DFT results

At the HSE06+D3(BJ) level, rhombohedral VSn2Se6 (space group R-3, No. 148) (remark: not the ground state; doubtful) shows a theoretical Eg of 0.00 eV.
At the DFT-HSE06 level, a (0001) surface slab of TaAlSi (thickness ~11 Å, Ga replacing the outermost Al atoms) shows a D(E) averaged from about 0.2 eV below to about 0.2 eV above EF of 0.274 states/eV per atom.
According to DFT-PBEsol, rhombohedral Mg2Cd4Zn2PTe7 (space group R3m, No. 160) (pair in the middle configuration) (remark: doubtful: the reference from which the result counts may be unsound) has a pairwise interaction energy ΔE_int (positive = repulsive) of -0.181 eV.
At the DFT-r2SCAN level, the (101) face of tetragonal RhNi4Al5 (space group P4/mmm, No. 123) (8.5 Å thick film) shows a specific surface energy of 2.45 J/m^2.